Formula & System & Theory & Remark & Reaction energy of the ligand's uptake [eV] \\
\hline
amorphous HfF4 & reaction Hf(NH3)* + NH3(g) → Hf(NH3)2* at a top Hf atom (originally bonded to 6 F), 1.39 nm² cell & rev-vdW-DF2//r2SCAN+rVV10 & not checked against measurements; one site of one small amorphous model & -1.01 \\
(101) surface of α-cristobalite SiO2 with 4.9 F/nm² & reaction Si* + F* + Hdmae(g) → Si(dmae)* + HF(g) (dmae = 2-dimethylaminoethoxide) at a top Si atom (originally bonded to 3 O and 1 F), cell area 1.63 nm² & RPBE//r2SCAN+rVV10 & not checked against measurements & 0.94 \\
amorphous AlF3 & reaction Al(CH3)* + F* + CH4(g) → Al(CH3)2* + HF(g) at a top Al atom (originally bonded to 5 F), cell area 1.39 nm² & rev-vdW-DF2//r2SCAN+rVV10 & not checked against measurements; a state may be metastable; one site of one small amorphous model & 2.95 \\
F-covered monoclinic HfO2(-111), 18.3 F atoms/nm² & reaction Hf(hfac)* + F* + Hhfac(g) → Hf(hfac)2* + HF(g) at a top Hf atom (originally bonded to already come out onto the surface, 6.3 Å from its site, and has 6 F), 1.31 nm² cell of a rebuilt version of the surface & ωB97M-V//r2SCAN+rVV10 & not checked against measurements; crowded by its periodic images; the surface has many rebuilt forms, and lower ones may exist; the surface is metastable, as it has a lower form & -1.08 \\
ZnO(10-10) (wurtzite, P6_3mc, bare surface) & reaction ZnCl2(PEt3)* + PEt3(g) → ZnCl2(PEt3)2* at a top Zn atom (originally bonded to 3 O), cell area 1.34 nm² & ωB97M-V//r2SCAN+rVV10 & not checked against measurements; a state may be metastable & -1.35 \\
SnF4 (001) surface & reaction Sn* + F* + HI(g) → SnI* + HF(g) at a top Sn atom (originally bonded to 6 F), cell area 1.65 nm² & ωB97M-V//r2SCAN+rVV10 & not checked against measurements & -0.71 \\
fluorinated α-Al2O3(0001), with 10.2 F per nm² & reaction Al(HCOO)* + F* + HCOOH(g) → Al(HCOO)2* + HF(g) at a top Al atom (originally bonded to 3 F and 3 O), in a rebuilt form of the surface, 1.37 nm² cell & ωB97M-V//r2SCAN+rVV10 & not checked against measurements; the starting site has a lower form; the surface has many rebuilt forms, and lower ones may exist & -0.66 \\
amorphous ZrF4 & reaction Zr* + F* + SiCl4(g) → ZrCl* + SiFCl3(g) at a top Zr atom (originally bonded to 6 F), 1.39 nm² cell & rev-vdW-DF2//r2SCAN+rVV10 & not checked against measurements; one site of one small amorphous model & -0.20 \\
adsorbate-free anatase TiO2(101) & reaction Ti* + H(Me2amd)(g) → Ti(Me2amd)* + H* (on O) (Me2amd = N,N'-dimethylacetamidinate) at a top Ti atom (originally bonded to 5 O), cell area 1.55 nm² & rev-vdW-DF2//r2SCAN+rVV10 & not checked against measurements; a state may be metastable & -0.84 \\
clean GeO2(110) (rutile) & reaction Ge* + HCOOH(g) → Ge(HCOO)* + H* (on O) at a top Ge atom (originally bonded to 5 O), cell area 1.43 nm² & HSE06-D3(BJ)//r2SCAN+rVV10 & not checked against measurements; sensitive to the slab's thickness & -2.42 \\
MgO(100) at zero adsorbate coverage & reaction Mg(CF3COO)* + CF3COOH(g) → Mg(CF3COO)2* + H* (on O) at a top Mg atom (originally bonded to 5 O), cell area 1.41 nm² & RPBE//r2SCAN+rVV10 & not checked against measurements; a state may be metastable & 0.09 \\
amorphous HfO2 film surface carrying 6.7 fluorine atoms per nm² & reaction HfI* + F* + HI(g) → HfI2* + HF(g) at a top Hf atom (originally bonded to 5 F and 1 O), cell area 1.19 nm² & HSE06-D3(BJ)//r2SCAN+rVV10 & not checked against measurements; a state may be metastable; one patch of a glass that a learned potential made; the surface is metastable, as it has a lower form & 0.22 \\
bare bixbyite In2O3(111) & reaction In* + CH3SH(g) → In(SCH3)* + H* (on O) at a top In atom (originally bonded to 5 O), 1.78 nm² cell & RPBE//r2SCAN+rVV10 & not checked against measurements; a state may be metastable & -0.20 \\
amorphous GaF3 & reaction Ga* + F* + CH4(g) → Ga(CH3)* + HF(g) at a top Ga atom (originally bonded to 5 F), cell area 1.39 nm² & r2SCAN+rVV10 & not checked against measurements; one site of one small amorphous model & 0.43 \\
LaF3 (0001) surface & reaction La(CH3)* + F* + CH4(g) → La(CH3)2* + HF(g) at a top La atom (originally bonded to 9 F), cell area 1.33 nm² & rev-vdW-DF2//r2SCAN+rVV10 & not checked against measurements & 2.98 \\
SrF2(111) & reaction SrH* + F* + SiH4(g) → SrH2* + SiH3F(g) at a top Sr atom (originally bonded to 7 F), 1.29 nm² cell & RPBE//r2SCAN+rVV10 & not checked against measurements & 1.34 \\